First-principles data

dirubidium oxide (Rb<sub>2</sub>O) [No. 166], (10-11) facet, 14.6 Å film | DFT (PBEsol) (remark: doubtful: it includes the strain energy of another functional's geometry) | γ<sub>surf</sub>: 0.21 J m-2
NiFeB<sub>2</sub>(010) surface [No. 38], 8.7 Å film | DFT (PBE) | γ<sub>surf</sub>: 2.85 J m-2
AlB<sub>2</sub>N<sub>3</sub>(100) surface [No. 44], 4.1 Å film | DFT-LDA (remark: doubtful: it includes the strain energy of another functional's geometry) | γ<sub>surf</sub>: 2.53 J m-2
tantalum mononitride (TaN) [No. 189], (10-10) facet, 12.0 Å film | DFT (PBE) (remark: doubtful: it includes the strain energy of another functional's geometry) | γ<sub>surf</sub>: 2.79 J m-2
wurtzite zinc(II) sulfide(11-20) surface, 5.8 Å film | DFT (PBEsol) (remark: doubtful: it includes the strain energy of another functional's geometry) | γ<sub>surf</sub>: 0.50 J m-2
stannic oxide (SnO<sub>2</sub>) [No. 154], (0001) facet, 10.4 Å film | DFT (PBEsol) | γ<sub>surf</sub>: 0.60 J m-2
Pt2Ni [P-3m1], (0001) surface, 19.4 Å film | DFT (PBEsol) | γ<sub>surf</sub>: 1.42 J m-2
2H delafossite copper indium oxide(11-20) surface, 5.0 Å film | DFT (PBEsol) | γ<sub>surf</sub>: 0.98 J m-2
Ta2NbP3 [P-62m], (10-10) surface, 19.7 Å film | PET-OMat-S (machine-learned potential) | γ<sub>surf</sub>: 2.35 J m-2
GaB<sub>2</sub>As<sub>3</sub>(110) surface [No. 36], 10.7 Å film | DFT (PBEsol) | γ<sub>surf</sub>: 0.93 J m-2
KLaTiO4 [P4/nmm], (100) surface, 5.7 Å film | DFT (PBEsol) | γ<sub>surf</sub>: 0.95 J m-2
CrNbO4 [I-4m2], (100) surface, 7.7 Å film | DFT (PBEsol) | γ<sub>surf</sub>: 0.80 J m-2
Al<sub>5</sub>CuNiPt<sub>2</sub>(11-20) surface [No. 156], 6.1 Å film | DFT (PBE) (remark: doubtful: it includes the strain energy of another functional's geometry) | γ<sub>surf</sub>: 1.40 J m-2
ZnCdTe<sub>2</sub>(11-20) surface [No. 156], 6.6 Å film | DFT (PBEsol) | γ<sub>surf</sub>: 0.26 J m-2
NiPd<sub>2</sub>Co(110) surface [No. 25], 8.5 Å film | SevenNet-l3i5 (machine-learned potential) | γ<sub>surf</sub>: 1.28 J m-2
Lu2S3 [R-3c], (0001) surface, 9.0 Å film | DFT (PBEsol) | γ<sub>surf</sub>: 0.24 J m-2
chalcopyrite zinc tin antimonide(110) surface, 6.7 Å film | optB88-vdW (remark: doubtful: it includes the strain energy of another functional's geometry) | γ<sub>surf</sub>: 0.60 J m-2
α-quartz silicon dioxide(0001) surface, 14.7 Å film | DFT (PBE) | γ<sub>surf</sub>: 2.17 J m-2 [experiment: SiO2 (quartz, P3121): mean surface energy 0.78 J/m² (powder)]
Mo<sub>5</sub>Nb(010) surface [No. 65], 13.3 Å film | PET-OMAD-S (machine-learned potential) | γ<sub>surf</sub>: 3.04 J m-2
AlGa<sub>2</sub>Sb<sub>3</sub>(11-20) surface [No. 156], 4.4 Å film | DFT (PBE) | γ<sub>surf</sub>: 0.39 J m-2
Pb5Se4Te [R-3m], (11-20) surface, 8.7 Å film | DFT-LDA (remark: doubtful: it includes the strain energy of another functional's geometry) | γ<sub>surf</sub>: 0.42 J m-2
B<sub>3</sub>NP<sub>2</sub>(100) surface [No. 44], 4.5 Å film | DFT (PBEsol) | γ<sub>surf</sub>: 1.65 J m-2
In2CTe [R3m], (11-20) surface, 7.9 Å film | DFT (PBEsol) | γ<sub>surf</sub>: 0.54 J m-2
tungsten digermanide (WGe<sub>2</sub>) [No. 139], (100) facet, 8.4 Å film | DFT (PBE) | γ<sub>surf</sub>: 1.86 J m-2
Ni<sub>2</sub>MnScP<sub>2</sub>(010) surface [No. 26], 20.6 Å film | DFT (PBEsol) | γ<sub>surf</sub>: 1.93 J m-2
RuOsB<sub>4</sub>(110) surface [No. 25], 4.9 Å film | DFT (PBE) (remark: doubtful: it includes the strain energy of another functional's geometry) | γ<sub>surf</sub>: 2.12 J m-2
anti-CdCl2-type cesium monoxide(11-20) surface [No. 166], 10.3 Å film | r2SCAN+D4 (remark: doubtful: it includes the strain energy of another functional's geometry) | γ<sub>surf</sub>: 0.27 J m-2
VScSi<sub>2</sub>(100) surface [No. 31], 7.2 Å film | DFT-LDA (remark: doubtful: it includes the strain energy of another functional's geometry) | γ<sub>surf</sub>: 2.06 J m-2
Na2CdPb [F-43m], (110) surface, 8.0 Å film | PET-OMat-S (machine-learned potential) | γ<sub>surf</sub>: 0.29 J m-2
PtSi<sub>2</sub>C<sub>2</sub>Sn(010) surface [No. 44], 9.7 Å film | DFT (PBE) | γ<sub>surf</sub>: 1.34 J m-2
MoHfC(11-20) surface [No. 156], 7.8 Å film | PET-OMat-S (machine-learned potential) | γ<sub>surf</sub>: 2.57 J m-2
ZnGeCSe(11-20) surface [No. 160], 3.5 Å film | vdW-DF2 (remark: doubtful: it includes the strain energy of another functional's geometry) | γ<sub>surf</sub>: 0.34 J m-2